Calculated properties

r2SCAN predicts that Na$_3$Sb (Pmm2) (uniaxial [010] strain of +1.6%) has an a of 3.444 angstrom, a unit-cell edge length b of 5.498 angstrom, a lattice parameter c of 6.021 angstrom, a density of 2.778 g/cc, a mean nearest-neighbor separation of 3.272 angstrom and a minimum distance from Na to its nearest neighbors of 3.228 angstrom. As measured, unstrained Na3Sb (hexagonal, P63/mmc) has a density of 2.67 g/cm³ (calculated density).
PBE+D3(BJ) predicts that Se (P3121) has an a of 4.040 angstrom, a lattice parameter c of 5.135 angstrom, a density of 5.420 g/cc, a mean nearest-neighbor separation of 2.445 angstrom and a minimum distance from Se to any other atom of 2.445 angstrom. As measured, Se (P3121) has a = 4.35, c = 4.95 Å (286 K) and a density of 4.8 g/cm³ (hexagonal-rhombohedral, gray).
PBEsol gives ReMoO$_6$ (Pmm2) (uniaxial [010] strain of -3%) an a of 3.773 angstrom, a unit-cell edge length b of 7.320 angstrom, a lattice parameter c of 3.840 angstrom, a density of 5.920 g/cc, a mean nearest-neighbor separation of 1.824 angstrom and a minimum distance from Mo to its nearest neighbors of 1.747 angstrom.
PBEsol predicts that ZrPtNi$_2$Si$_4$ (Pm) (4 GPa) has an a of 4.781 angstrom, a unit-cell edge length b of 3.596 angstrom, a lattice parameter c of 6.333 angstrom, a density of 7.907 g/cc, a mean nearest-neighbor separation of 2.353 angstrom and a minimum distance from Ni to its nearest neighbors of 2.245 angstrom.
r2SCAN predicts that LiBiV$_4$O$_{12}$ (P$\bar{1}$) (7.5 GPa) has an a of 4.918 angstrom, a unit-cell edge length b of 6.639 angstrom, a lattice parameter c of 6.999 angstrom, a density of 5.121 g/cc, a mean nearest-neighbor separation of 1.766 angstrom and a minimum distance from Li to its nearest neighbors of 2.104 angstrom.
PBE predicts that PbFe$_2$ZrO$_6$ (R3) has an a of 5.456 angstrom, a lattice parameter c of 14.30 angstrom, a density of 6.840 g/cc, a mean nearest-neighbor separation of 2.029 angstrom, a minimum distance from Fe to its nearest neighbors of 1.932 angstrom and a longest Fe bond length in the first coordination shell of 2.156 angstrom.
PBE gives Nd2Ni12P7 (P-6) an a of 9.079 angstrom and a lattice parameter c of 3.744 angstrom.
PBE gives La2FeScO6 (R-3) (-3% uniaxial strain along [0001]) (remark: doubtful: the run may have ended in a false, metastable or unconverged electronic or spin state) an a of 5.687 angstrom, a lattice parameter c of 13.01 angstrom, a density of 6.490 g/cc, a mean nearest-neighbor separation of 2.054 angstrom, a minimum distance from La to its nearest neighbors of 2.433 angstrom and a longest La bond length in the first coordination shell of 2.433 angstrom.